r2SCAN predicts that AlMo₃N₅ (Pca2₁, no. 29) has an average volume per atom of 10.1 Å3/atom. r2SCAN+U gives CaNiMoO₆ (P-6c2, no. 188) a ρ_calc of 4.43 g cm⁻³ and an energy relative to the most stable decomposition products of 177 meV atom⁻¹.